* AlN (aluminium nitride) (#186), ordered alloy with P substituting for 1 of 8 N atoms, wurtzite-type, uncharged Al$_{8}$N$_{7}$P cell in space group P3m1, [0001] tensile loading with all other stresses relaxed to zero: DFT-r2SCAN distance between the Al-N neighbours that the load stretches most (at 11.2% tensile strain) 2.262 Å, distance between the Al-N neighbours that the load stretches most (at 11.9% tensile strain) 2.365 Å, distance between the Al-N neighbours that the load stretches most (at 12.5% tensile strain) 2.472 Å